AlPS4 (I-4) | DFT (r2SCAN) (remark: doubtful) | harmonic mean of the directional hole effective masses: 1.039 m₀